Calculated properties

When anti-ThCr2Si2-type Gd₂BiO₂ ((001) biaxial strain, ε = +2%) is calculated with PBEsol, the electronic density of states near the Fermi level (within about 0.2 eV) is 0.146 states/eV per atom, the spin polarization near the Fermi level is -9.61 %, the highest spin moment of any atom is 6.836 Bohr magnetons, the E_strain is 8.315 meV/atom and the half-trace of the in-plane stress tensor (compression negative) is 3.194 GPa.
We ran PET-OMAD-S (machine-learned potential) on Zn₂CdS₂Se (Cmc2₁) and found that its E_form is -0.72 eV atom⁻¹.
When Cu7Ge (Fm-3m) is calculated with r2SCAN, the a-axis lattice constant is 7.242 Å, the crystallographic density Dx is 9.048 g/cc, the average nearest-neighbor distance is 2.561 Å, the shortest Ge–X distance (X in the first shell) is 2.561 Å and the longest Ge bond length in the first coordination shell is 2.561 Å.
We ran Hartree-Fock on MgCd₄S₂Se₃ (R3m) and found that its lowest zone-center optical phonon frequency (negative if imaginary) is 29.94 1/cm.
We ran r2SCAN+SOC on Ga₅N₃Sb₂ (R3m) and found that its electronic density of states near the Fermi level (within about 0.2 eV) is 0.209 states/eV per atom.
When Ba₄Ca₂HfO₈ (I4/mmm) is calculated with PBEsol, the conduction-band effective mass is 0.63 m_0.
When mercuric bromide (P3m1) is calculated with rVV10 (remark: without LO-TO splitting), the highest Γ-point phonon frequency is 141 1/cm.
When Y₂InN (C2/m) is calculated with PBEsol, the electronic density of states near the Fermi level (within about 0.4 eV) is 0.582 states/eV per atom.